DFT results

an extra Pd atom in amorphous Si3N4, charge +1, mean over cells' lowest sites / r2SCAN (remark: this method missed its lab check; a learned potential made the glass; the guest binds to a flaw of the glass in some cells) / distance from Pd to its nearest atom: 2.09 Å